Calculated properties

crystal	case	functional	remark	permeation barrier (highest point on the lowest-barrier path through the glass, relative to the free gas) [eV]	percolation barrier for diffusion through the glass, measured from the deepest site [eV]
vitreous TiSi2O6	one Ar atom, at one cell's bottleneck, in a ring of 2 Ti, 4 Si and 6 O atoms, centred 2.19 Å from the nearest atom of the undisturbed glass, closest contact Ar to O 2.67 Å	rev-vdW-DF2 on r2SCAN+rVV10 geometries	not checked against measurements; a learned potential made the glass; bonds of the glass change	1.19	1.39
amorphous ZrSiO4	one N2 molecule, at one cell's bottleneck, in a ring of 3 Zr, 4 Si and 7 O atoms, centred 1.59 Å from the nearest atom of the undisturbed glass, closest contact N to O 2.41 Å	rev-vdW-DF2 on r2SCAN+rVV10 geometries	not checked against measurements; a learned potential made the glass	2.72	2.81